formula; case; method; remark; tensile surface stress along the 7.55 Å in-plane lattice vector (compression negative) [N/m]; tension-positive surface stress at right angles to the cell's 7.55 Å side [N/m]; absolute off-diagonal component of the surface stress tensor, with one axis along the 7.55 Å cell edge [N/m]
free-standing slab model of the anatase (I41/amd) TiO₂ (001) surface containing 6 cation layers; 2×2 cell, with 1 × (3 O replaced by 2 N) on each face per 57 Å² cell; r2SCAN+rVV10; not checked against measurements; 3.80; 3.84; 0.00